amorphous ternary oxide containing indium and gallium in a mole ratio of 2 to 1, In atom (bonded to 5 O; 3.55 Å from the defect) at an O vacancy holding one H (charge +1; as H on metal; the missing O was bonded to 2 In and 1 Ga; nearest metals In at 1.9 Å, Ga at 2.0 Å, In at 2.5 Å, In at 3.4 Å and In at 3.4 Å) / r2SCAN (remark: such values missed their lab check, which had only other elements; a learned potential made the glass) / QCC C_Q for In-115 336 MHz / asymmetry parameter of the nuclear quadrupole interaction 0.70
amorphous 10:1:1 indium-gallium-zinc oxide, In atom (bonded to 5 O and 1 H; to 5 O without the defect; 2.02 Å from the defect) at two interstitial H from a split H2 (charge 0; as one H on metal and a hydroxyl; the metals nearest to either H are In at 1.9 Å, In at 2.0 Å, In at 2.5 Å, In at 2.6 Å and In at 2.7 Å) / HSE06 on r2SCAN geometries (remark: such values missed their lab check, which had only other elements; a learned potential made the glass; the sign means little, as η is near 1) / QCC C_Q for In-115 -223 MHz
amorphous 2:1:2 indium-gallium-zinc oxide, In atom (bonded to 5 O at 2.08 to 2.27 Å), quenched structure 7, no defects / r2SCAN with semicore states (remark: such values missed their lab check, which had only other elements; a learned potential made the glass) / QCC C_Q for In-115 130 MHz
amorphous In-Zn oxide (In:Zn = 5:1), In atom (bonded to 4 O and 1 H; to 5 O without the defect; 2.00 Å from the defect) at an O vacancy holding one H (charge +1; as H on metal; the missing O was bonded to 2 In and 1 Zn; nearest metals Zn at 1.9 Å, In at 2.2 Å, In at 2.5 Å, Zn at 3.2 Å and In at 3.2 Å) / LAK on r2SCAN geometries (remark: such values missed their lab check, which had only other elements; a learned potential made the glass) / QCC C_Q for In-115 -200 MHz
amorphous 3:2:1 indium-gallium-zinc oxide, In atom (with a share of the trapped electrons; neighbours O at 2.11, 2.18 and 2.21 Å; nearest metal In at 2.88 Å; 1.95 Å from the defect) at an O vacancy holding one H (charge -1; as H on metal; the missing O was bonded to 3 In; nearest metals In at 1.9 Å, In at 2.0 Å, In at 2.4 Å, In at 3.0 Å and Ga at 3.5 Å) / LAK on r2SCAN geometries (remark: such values missed their lab check, which had only other elements; a learned potential made the glass; metals trap two of the electrons, and in HSE06 such forms are almost never as stable as charge +1) / QCC C_Q for In-115 327 MHz / asymmetry parameter of the nuclear quadrupole interaction 0.46
amorphous ternary oxide containing indium and gallium in a mole ratio of 3 to 1, In atom (with a share of the trapped electrons; neighbours O at 2.14, 2.22, 2.24, 2.24 and 2.26 Å; nearest metal Ga at 3.15 Å; 1.98 Å from the defect) at an O vacancy (charge 0; the missing O was bonded to 3 In and 1 Ga; nearest metals Ga at 1.6 Å, In at 2.0 Å, In at 2.3 Å, In at 2.7 Å and Ga at 3.4 Å) / LAK on r2SCAN geometries (remark: such values missed their lab check, which had only other elements; a learned potential made the glass; it may ionize in a larger cell; the sign means little, as η is near 1) / QCC C_Q for In-115 -98 MHz / asymmetry parameter of the nuclear quadrupole interaction 0.89
amorphous In-Ga-Zn oxide (In:Ga:Zn = 3:1:2), In atom (bonded to 5 O; to 6 O without the defect; 2.28 Å from the defect) at an O vacancy with one H 2.3 Å away (charge -1; as H on metal; the missing O was bonded to 3 In and 1 Ga; the metals nearest to the vacant site are Ga at 1.8 Å, In at 2.1 Å, In at 2.3 Å, In at 2.7 Å and Zn at 3.0 Å) / LAK on r2SCAN geometries (remark: such values missed their lab check, which had only other elements; a learned potential made the glass; the structure isn't a minimum in HSE06; it may ionize in a larger cell; metals trap two of the electrons, and in HSE06 such forms are almost never as stable as charge +1; the sign means little, as η is near 1) / QCC C_Q for In-115 -113 MHz
amorphous 2:3:1 indium-gallium-zinc oxide, In atom (bonded to 5 O; to 6 O without the defect; 3.16 Å from the defect) at interstitial H (charge -1; as a hydroxyl; nearest metals In at 2.6 Å, In at 2.7 Å, In at 2.7 Å, In at 2.8 Å and In at 2.9 Å) / HSE06 on r2SCAN geometries (remark: such values missed their lab check, which had only other elements; a learned potential made the glass; it may ionize in a larger cell; metals trap two of the electrons, and in HSE06 such forms are almost never as stable as charge +1; includes a lasting rearrangement of the glass; the sign means little, as η is near 1) / QCC C_Q for In-115 188 MHz
amorphous-phase In2O3, In atom (bonded to 6 O; 2.61 Å from the defect) at interstitial H (charge -1; as a hydroxyl; nearest metals In at 2.5 Å, In at 2.6 Å, In at 2.7 Å, In at 2.9 Å and In at 3.0 Å) / LAK on r2SCAN geometries (remark: such values missed their lab check, which had only other elements; a learned potential made the glass; it may ionize in a larger cell; metals trap two of the electrons, and in HSE06 such forms are almost never as stable as charge +1) / QCC C_Q for In-115 -137 MHz
amorphous In-Ga oxide (In:Ga = 1:1), In atom (bonded to 5 O at 2.02 to 2.21 Å), defect-free, quenched sample 7 / r2SCAN with semicore states (remark: such values missed their lab check, which had only other elements; a learned potential made the glass; the sign means little, as η is near 1) / QCC C_Q for In-115 404 MHz
amorphous In-Ga-Zn oxide (In:Ga:Zn = 2:1:1), In atom (bonded to 5 O; 3.54 Å from the defect) at an O vacancy with one H 2.6 Å away (charge -1; as H on metal; the missing O was bonded to 2 In and 2 Zn; the metals nearest to the vacant site are Zn at 1.6 Å, In at 1.9 Å, In at 2.1 Å, Zn at 2.5 Å and Zn at 3.5 Å) / HSE06 on r2SCAN geometries (remark: such values missed their lab check, which had only other elements; a learned potential made the glass; metals trap two of the electrons, and in HSE06 such forms are almost never as stable as charge +1) / QCC C_Q for In-115 -188 MHz
amorphous 1:4:1 indium-gallium-zinc oxide, In atom (bonded to 6 O; 3.26 Å from the defect) at interstitial H (charge -1; as H on metal; nearest metals Zn at 1.7 Å, Zn at 1.7 Å, Ga at 2.6 Å, Ga at 3.1 Å and In at 3.3 Å) / HSE06 on r2SCAN geometries (remark: such values missed their lab check, which had only other elements; a learned potential made the glass; usually not the lowest form at this charge) / QCC C_Q for In-115 -142 MHz
amorphous ternary oxide containing indium and zinc in a mole ratio of 1 to 3, In atom (bonded to 4 O at 2.01 to 2.10 Å), quenched structure 5, no defects / LAK on r2SCAN geometries (remark: such values missed their lab check, which had only other elements; a learned potential made the glass) / QCC C_Q for In-115 281 MHz
amorphous ternary oxide containing indium and zinc in a mole ratio of 1 to 5, In atom (bonded to 6 O at 2.06 to 2.31 Å), quenched structure 3, no defects / LAK on r2SCAN geometries (remark: such values missed their lab check, which had only other elements; a learned potential made the glass) / QCC C_Q for In-115 -256 MHz
amorphous In-Ga-Zn oxide (In:Ga:Zn = 3:1:1), In atom (bonded to 5 O; 3.72 Å from the defect) at interstitial H (charge -1; as H on metal; nearest metals In at 1.8 Å, In at 2.0 Å, Ga at 3.2 Å, Zn at 3.3 Å and Ga at 3.5 Å) / r2SCAN (remark: such values missed their lab check, which had only other elements; a learned potential made the glass; usually not the lowest form at this charge) / QCC C_Q for In-115 -233 MHz / asymmetry parameter of the nuclear quadrupole interaction 0.10
amorphous 2:1:3 indium-gallium-zinc oxide, In atom (bonded to 6 O at 2.10 to 2.30 Å), quenched structure 5, no defects / r2SCAN with semicore states (remark: such values missed their lab check, which had only other elements; a learned potential made the glass) / QCC C_Q for In-115 -187 MHz
amorphous ternary oxide containing indium and zinc in a mole ratio of 1 to 2, In atom (bonded to 6 O at 2.06 to 2.42 Å), quenched structure 7, no defects / LAK on r2SCAN geometries (remark: such values missed their lab check, which had only other elements; a learned potential made the glass) / QCC C_Q for In-115 -210 MHz
amorphous In-Ga oxide (In:Ga = 1:5), In atom (bonded to 5 O; to 6 O without the defect; 2.41 Å from the defect) at an O vacancy (charge 0; the missing O was bonded to 1 In and 2 Ga; nearest metals Ga at 1.3 Å, Ga at 1.8 Å, In at 2.4 Å, Ga at 3.3 Å and Ga at 3.6 Å) / LAK on r2SCAN geometries (remark: such values missed their lab check, which had only other elements; a learned potential made the glass) / QCC C_Q for In-115 -244 MHz
amorphous In-Zn oxide (In:Zn = 2:1), In atom (bonded to 5 O and 1 H; to 5 O without the defect; 2.03 Å from the defect) at interstitial H (charge -1; as H on metal; nearest metals In at 1.9 Å, In at 2.0 Å, Zn at 2.5 Å, Zn at 2.8 Å and In at 3.0 Å) / LAK on r2SCAN geometries (remark: such values missed their lab check, which had only other elements; a learned potential made the glass; usually not the lowest form at this charge) / QCC C_Q for In-115 132 MHz
amorphous 1:1:2 indium-gallium-zinc oxide, In atom (bonded to 5 O; 2.78 Å from the defect) at interstitial H (charge +1; as a hydroxyl; nearest metals Zn at 2.4 Å, Zn at 2.6 Å, Ga at 2.6 Å, In at 2.8 Å and Ga at 2.8 Å) / LAK on r2SCAN geometries (remark: such values missed their lab check, which had only other elements; a learned potential made the glass) / QCC C_Q for In-115 -199 MHz
amorphous 5:1:3 indium-gallium-zinc oxide, In atom (bonded to 6 O; 2.78 Å from the defect) at an O vacancy with one H 3.0 Å away (charge -1; as H on metal; the missing O was bonded to 1 Ga and 2 Zn; the metals nearest to the vacant site are Ga at 1.6 Å, Zn at 1.7 Å, Zn at 2.0 Å, Zn at 3.0 Å and Zn at 3.2 Å) / HSE06 on r2SCAN geometries (remark: such values missed their lab check, which had only other elements; a learned potential made the glass; it may ionize in a larger cell; metals trap two of the electrons, and in HSE06 such forms are almost never as stable as charge +1) / QCC C_Q for In-115 -218 MHz
amorphous ternary oxide containing indium and zinc in a mole ratio of 1 to 1, In atom (neighbours O at 2.08, 2.17, 2.22, 2.34 and 2.36 Å; H at 1.83 Å; nearest metal Zn at 2.91 Å; 1.83 Å from the defect) at interstitial H (charge -1; as H on metal; nearest metals In at 1.8 Å, In at 1.9 Å, Zn at 2.9 Å, Zn at 3.0 Å and Zn at 3.2 Å) / HSE06 on r2SCAN geometries (remark: such values missed their lab check, which had only other elements; a learned potential made the glass; usually not the lowest form at this charge) / QCC C_Q for In-115 -219 MHz / asymmetry parameter of the nuclear quadrupole interaction 0.81
amorphous 4:1:1 indium-gallium-zinc oxide, In atom (bonded to 5 O; 3.87 Å from the defect) at an O vacancy holding two H (charge 0; as two H on metals; the missing O was bonded to 4 In; nearest metals In at 2.1 Å, In at 2.2 Å, In at 2.3 Å, In at 2.4 Å and Ga at 3.2 Å) / r2SCAN (remark: such values missed their lab check, which had only other elements; a learned potential made the glass) / QCC C_Q for In-115 -193 MHz / asymmetry parameter of the nuclear quadrupole interaction 0.41